Computed values

With r2SCAN+rVV10, we obtain for orthorhombic GaCrSe₃ (Cmc2₁) (temp. 600 K) a median speed of the phonons responsible for heat conduction along the hardest heat-flow direction of 1.3 km s⁻¹ and a median lifetime of heat-carrying phonons along the direction of lowest thermal conductivity of 55 ps.
With DFT-r2SCAN, we obtain for hexagonal BaCa₂Y₆O₁₂ (P6̄) (temp. 300 K) a median group velocity of heat-carrying phonons along the direction of highest thermal conductivity of 2.4 km s⁻¹ and a median phonon scattering time for heat-carrying modes in the direction of best heat conduction of 2.3 ps.
Calculations on triclinic CuRuF₆ (P1̄) (temp. 600 K) with DFT-r2SCAN yield a median speed of the phonons responsible for heat conduction along the hardest heat-flow direction of 1.4 km s⁻¹ and a median lifetime of heat-carrying phonons along the direction of lowest thermal conductivity of 2.7 ps.
With DFT-r2SCAN, we obtain for cupric molybdate-III (temp. 300 K) a median speed of the phonons responsible for heat conduction along the hardest heat-flow direction of 1.4 km s⁻¹ and a median lifetime of heat-carrying phonons along the direction of lowest thermal conductivity of 9.7 ps.
With DFT-r2SCAN, we obtain for KYbS2 (R-3m) (at 300 K) a median group velocity of heat-carrying phonons along the direction of highest thermal conductivity of 1.5 km s⁻¹ and a median phonon scattering time for heat-carrying modes in the direction of best heat conduction of 20 ps.
With r2SCAN+rVV10, we obtain for Ta3SBr7 (Cm) (at 600 K) a median group velocity of heat-carrying phonons along the direction of highest thermal conductivity of 1.9 km s⁻¹ and a median phonon scattering time for heat-carrying modes in the direction of best heat conduction of 11 ps.
Calculations on SrAuScS3 (P21/m) (at 600 K) with DFT-r2SCAN yield a median group velocity of heat-carrying phonons along the direction of highest thermal conductivity of 1.6 km s⁻¹ and a median phonon scattering time for heat-carrying modes in the direction of best heat conduction of 2.3 ps.
Calculations on triclinic ZnP (P1̄) (temp. 300 K) with DFT-r2SCAN yield a median group velocity of heat-carrying phonons along the direction of highest thermal conductivity of 2.4 km s⁻¹ and a median phonon scattering time for heat-carrying modes in the direction of best heat conduction of 16 ps.
With DFT-r2SCAN, we obtain for orthorhombic BaDy₂O₄ (Pnma) (temp. 600 K) a median speed of the phonons responsible for heat conduction along the hardest heat-flow direction of 2.0 km s⁻¹ and a median lifetime of heat-carrying phonons along the direction of lowest thermal conductivity of 11 ps.
With r2SCAN+rVV10, we obtain for SrPS4 (P-1) (at 300 K) a median group velocity of heat-carrying phonons along the direction of highest thermal conductivity of 2.0 km s⁻¹ and a median phonon scattering time for heat-carrying modes in the direction of best heat conduction of 3.8 ps.
With r2SCAN+U, we obtain for BaYCuFeO5 (P4mm) (at 600 K) a median speed of the phonons responsible for heat conduction along the hardest heat-flow direction of 2.0 km s⁻¹ and a median lifetime of heat-carrying phonons along the direction of lowest thermal conductivity of 6.6 ps.
With r2SCAN+rVV10, we obtain for rhombohedral manganese thiophosphate (MnPS₃) (R3̄) (temp. 600 K) a median speed of the phonons responsible for heat conduction along the hardest heat-flow direction of 1.9 km s⁻¹ and a median lifetime of heat-carrying phonons along the direction of lowest thermal conductivity of 21 ps.